Calculated properties

We ran rev-vdW-DF2 on the reaction SiF2CH3* → CH3* + SiF2* on Mo(110) (remark: this method missed its lab check) and found that its activation barrier relative to the adsorbed reactant is 0.55 eV. When the CH₃C(C)CHC(C)CH₃* fragmentation step giving CH₃C(C)CH* + CH₃CC* on an Ru(0001) slab is calculated with r²SCAN+rVV10//rev-vdW-DF2 (remark: the same calculation in rev-vdW-DF2 missed its lab check), the activation barrier relative to the adsorbed reactant is 1.51 eV.